Simulation summary

Task: estimate the DFT-PBE result for lithium niobium silver oxide (LiNb2AgO6) (R32) (+1% uniaxial strain along [0001]).
Answer: V/N 11.8 Å³/atom